{"formula": "bare (110)-oriented molybdenum surface", "case": "C atom (bonded to 3 F and C; C-F 1.34 to 1.36 Å, C-C 1.51 Å) of intact adsorbed hexafluoroacetylacetone (enol), adsorbed at an areal density of 0.89/nm²", "xc": "r²SCAN ΔSCF on r²SCAN+rVV10 geometries", "remark": "not checked against measurements", "core-level C 1s binding-energy shift (relative to C bonded to 3 F and C in gaseous Hhfac, 1.32, 1.34, 1.35 and 1.54 Å from its heavy neighbours, after adding the adsorbate-free surface's work function) [eV]": -2.55, "initial-state part of the C 1s shift (relative to C bonded to 3 F and C in gaseous Hhfac, 1.32, 1.34, 1.35 and 1.54 Å from its heavy neighbours, after adding the adsorbate-free surface's work function) [eV]": -0.28, "final-state (screening) part of the C 1s shift (relative to C bonded to 3 F and C in gaseous Hhfac, 1.32, 1.34, 1.35 and 1.54 Å from its heavy neighbours, after adding the adsorbate-free surface's work function) [eV]": -2.27}
{"formula": "surface of dried amorphous SiO₂, with exposed Si atoms under strain and 1.4 free OH per square nanometre", "case": "C atom (in CH3; bonded to 3 H, and to Si of the surface) of reacted HfCp2Me2 (split into C11H13Hf (on O) and CH3 (on Si)), adsorbed at an areal density of 0.69/nm²", "xc": "HSE06 ΔSCF on r²SCAN+rVV10 geometries", "remark": "not checked against measurements; one small patch, and a learned potential made the glass; the surface is metastable, as it has a lower form; other products may be lower", "core-level C 1s binding-energy shift (relative to C bonded to 3 H and Hf in gaseous HfCp2Me2) [eV]": 1.60}
{"formula": "bare a-InGaZnO₄ surface", "case": "C atom (in CF; bonded to F, and to O and Ga of the surface) of reacted CF2 (split into CF (on Ga and O) and F (on Ga and Zn)), adsorbed at an areal density of 0.86/nm²", "xc": "PBEsol ΔSCF on r²SCAN+rVV10 geometries", "remark": "not checked against measurements; one small patch, and a learned potential made the glass; other products may be lower; less sure, as electrons probably drifted into a level that the hole pulls down", "C 1s chemical shift referenced to the carbon atom bonded to 2 F in the free CF₂ molecule [eV]": -3.26}
{"formula": "bare AlN(10-10)", "case": "C atom (in C2H5O; bonded to 3 H and C) of reacted EtOH (split into C2H5O (on Al) and H (on N)), coverage 1.08 per nm²", "xc": "PBEsol ΔSCF on r²SCAN+rVV10 geometries", "remark": "not checked against measurements; other products may be lower", "core-level C 1s binding-energy shift (relative to C bonded to 3 H and C in gaseous EtOH) [eV]": -1.02}